- Na4Ca2SnP4 (space group Cc): r2SCAN+rVV10 electron effective mass for density of states calculations 0.32 m_e, effective density of states for electrons at T = 300 K 4.5e+18 cm⁻³, energy distance from the lowest conduction band to the next 0.91 eV, effective mass of a hole (m*_h) 0.59 m_e, effective hole mass for density of states calculations 0.76 m_e, VB effective density of states at 300 K 1.7e+19 cm⁻³
- Na₃Pu₃S₈Ta (space group R3̄m): r2SCAN meta-GGA shortest Ta–S distance 2.50 Å, shortest Pu–S distance 2.79 Å, shortest Na–S distance 2.88 Å
- Bi₂CoNiO₆ (space group P2₁/c): HSE06 hybrid DFT calculated band gap E_g 0.00 eV
- O₄SnTi (space group I4̄m2): r2SCAN meta-GGA oxygen 2p occupation number per atom 5.0, mean energy of the filled oxygen 2p states measured from the valence band edge -2.29 eV
- BaF₄Li (space group P1̄): r2SCAN meta-GGA net magnetic moment μ 0.17 μB per atom
- Ag₁₂In₃Mg (space group P4/mmm): r2SCAN meta-GGA resistivity–mean free path product along the worst axis 12.1 ×10⁻¹⁶ Ω m²
- MnRhS₄ (space group P2₁/c): r2SCAN meta-GGA bulk modulus B_0 162 GPa
- Ga₂IrY (space group Cmcm): r2SCAN meta-GGA mean imaginary dielectric constant ε₂ due to interband transitions at wavelengths of 800 to 2500 nm 25
- CdCs₃H₅ (space group I4/mcm): r2SCAN meta-GGA electron band mass 0.86 m_e
- NiCuZnAl (space group F-43m): r2SCAN meta-GGA mean net atomic charge of Ni from Bader analysis -1.07 e, mean net atomic charge of Cu from Bader analysis -0.73 e, mean net atomic charge of Zn from Bader analysis 0.13 e, mean net atomic charge of Al from Bader analysis 1.67 e
- alpha-KMo₂O₁₃P₃: r2SCAN+U hole effective mass at 18° from the c axis 3.3 m_e, hole effective mass at 18 degrees from the direction perpendicular to the bc plane 5.0 m_e, hole effective mass along the b axis 8.7 m_e
- La₅PSb₄ (space group I4/mmm): HSE06 hybrid DFT calculated band gap E_g 0.00 eV